DFT results

crystal & space group & theory & calculated electronic band gap [eV] \\
\hline
Hf$_3$Ge$_2$SiN$_8$ & Pm, #6 & HSE06@PBE & 3.32 \\